With LDA + Kubo-Greenwood on PBEsol geometries, we obtain for site-exchange disorder in Al3Zr (I4/mmm) (Strukturbericht D023, LRO S = 0.49 vs. 1 for complete order and 0 for random site occupancy, directional average without thermal displacements) (remark: not checked against measurements; a cell changed shape, which a film might not allow) a residual resistivity ρ0 of 128 μΩ cm.

With r2SCAN + Kubo-Greenwood on PBEsol geometries, we obtain for Zr randomly substituted for Si in ZrSi2 (Cmcm) (9% of Si sites, equivalent to 5.9 per 100 total lattice sites, no thermal vibrations, isotropic average) (remark: not checked against measurements; the lattice partly rebuilt itself on relaxing) a residual resistivity ρ0 of 189 μΩ cm and a concentration-normalised residual resistivity of the defects of 32 μΩ cm per % of sites.